orthorhombic Ag2MgI4 in Cmmm
functional: PBEsol
density: 5.801 g/cm³
mean distance to the nearest neighbour: 2.940 Å
lattice constant a: 8.547 Å
lattice constant b: 11.96 Å
lattice constant c: 4.189 Å
mean distance from the Ag site to its 6 nearest neighbours: 2.992 Å

Co5Cu in P2/m, -3% biaxial strain in the (010) plane
functional: PBEsol
lattice constant a: 4.149 Å
lattice constant b: 2.514 Å
lattice constant c: 5.840 Å
density: 9.764 g/cm³
mean distance to the nearest neighbour: 2.367 Å
shortest distance from Co to its first shell of neighbours: 2.352 Å

trigonal Cd4HgZnSe6 in P3m1
functional: PET-OMAD-S (machine-learned potential)
bulk modulus: 52 GPa

trigonal Cu2Si3 in P-3m1
functional: MGGAC
calculated band gap: 0.0 eV